PBEsol gives monoclinic Zn$_2$CdMgS$_4$ (#8) a volumetric mass density of 3.840 g/cc, an average nearest-neighbor distance ⟨d$_{NN}$⟩ of 2.364 angstrom, an a-axis lattice constant of 14.46 angstrom, a b lattice parameter of 3.914 angstrom, a unit-cell edge length c of 6.831 angstrom and a β (conventional cell) of 117.7 °.
LDA predicts that trigonal Al$_2$GaP$_3$ (#156) has a Debye temperature Θ$_D$ from the average sound velocity of 504.6 K.
HSE06 predicts that trigonal GeSi$_{11}$ (#156) (on the lattice of PbSi11) has a computed lowest direct bandgap of 2.006 eV.
r²SCAN predicts that an ultrathin sheet of TiTe$_2$ has a mean in-plane stiffness (2D Young's modulus) of 47.20 N/m.
PBE gives hexagonal WO$_3$ (#191) (at 5 GPa) a ΔV/V$_0$ of -2.693 %.
PET-OMat-S (machine-learned potential) gives tetragonal TiAlCN (#123) an elastic modulus C$_{44}$ of 141.9 GPa, a ν (Hill average) of 0.253, a polycrystalline longitudinal elastic wave velocity v$_l$ of 10.01 km/s, an isotropic aggregate V$_S$ of 5.756 km/s and a Debye temperature Θ$_D$ from the average sound velocity of 895.5 K.
MACE-MPA-0 (machine-learned potential) predicts that cubic Zn$_3$Sb$_2$P$_4$ (#215) has a volume of 23.9 Å³ per atom.
PET-MAD-S 1.6 (machine-learned potential) predicts that TlGaPAs (Pmm2) (-1% uniaxial strain along [001]) (remark: without LO-TO splitting) has an ω$_{max}$(Γ) of 307 cm⁻¹.
PBE predicts that hexagonal Ti$_4$GeSi (#187) has an elastic modulus C$_{44}$ of 72.68 GPa.
LDA gives SnSTe (P3m1) (at 6 GPa) a DOS near E$_F$ (about ±0.4 eV) of 0.413 states/eV per atom.
PET-OMat-S (machine-learned potential) gives cubic LaSe (#225) (on the lattice of LaS) (remark: without LO-TO splitting) an ω$_{max}$(Γ) of 214 cm⁻¹.
MACE-MPA-0 (machine-learned potential) gives cubic SnPdLa (#216) a volume of 27.7 Å³ per atom.
PBEsol gives rhombohedral InGa$_2$N$_3$ (#146) (+1.6% uniaxial strain along [0001], other dimensions held) an orientationally averaged effective hole mass (harmonic average) of 0.251 m_e, a total energy per atom referenced to zero strain of 3.020 meV atom⁻¹ and a uniaxial tensile stress (negative in compression) of 4.940 GPa.
vdW-DF-C09 predicts that cubic Laves phase Fe$_2$Sc has a DOS near E$_F$ (about ±0.2 eV) of 0.711 states/eV per atom, a degree of spin polarisation around E$_F$ of 16.59 % and a maximum local spin moment of 1.493 Bohr magnetons.
PBE gives tetragonal Ni$_2$PdCo$_2$Fe$_5$ (#123) a DOS near E$_F$ (about ±0.2 eV) of 1.144 states/eV per atom, a degree of spin polarisation around E$_F$ of -73.53 % and a maximum local spin moment of 2.876 Bohr magnetons.
PBEsol gives VGeSi (Fdd2) a DOS near E$_F$ (about ±0.2 eV) of 0.604 states/eV per atom.
PBEsol gives orthorhombic Al$_4$Y$_4$Ge$_3$Si (#38) (+1% biaxial strain in the (001) plane) a volume of 19.9 Å³ per atom.
LAK gives corundum-type Cr$_2$O$_3$ (+0.5% biaxial strain in the (0001) plane) a magnetization M of 0.00 Bohr magnetons per atom.
PBEsol gives tetragonal SnTi$_2$Pb$_3$O$_9$ (#99) (-2.4% biaxial strain in the (001) plane) a total energy per atom referenced to zero strain of 1.655 meV atom⁻¹ and a mean in-plane stress σ$_∥$ (positive = tensile) of -1.028 GPa.
PBE gives HfTi3Si4 (P21/m) (-2.25% uniaxial strain along [100]) a DOS near E$_F$ (about ±0.4 eV) of 0.396 states/eV per atom, a total energy per atom referenced to zero strain of 6.814 meV atom⁻¹ and a uniaxial tensile stress (negative in compression) of -6.229 GPa.
MACE-MPA-0+D3(BJ) (machine-learned potential) gives Al5P2As2Sb (R3m) a lowest q = 0 optical phonon frequency ν$_{opt}$ (minus sign if imaginary) of 47.52 cm⁻¹.
MACE-MPA-0 (machine-learned potential) predicts that orthorhombic Ti$_2$SiGe$_3$ (#21) (-1% biaxial strain in the (001) plane) has a total energy per atom referenced to zero strain of 2.723 meV atom⁻¹ and a mean in-plane stress σ$_∥$ (positive = tensile) of -2.868 GPa.
PET-OMat-S (machine-learned potential) predicts that rhombohedral Cu$_4$Pt (#166) has a VRH shear modulus G of 61.50 GPa, a Hill Young's modulus E$_H$ of 163.6 GPa, an elastic modulus C$_{11}$ of 270.7 GPa, an elastic modulus C$_{12}$ of 114.5 GPa, an elastic modulus C$_{13}$ of 105.3 GPa and an elastic modulus C$_{33}$ of 252.9 GPa.
PBEsol predicts that beta-MnNi has a magnetization M of 2.15 Bohr magnetons per atom.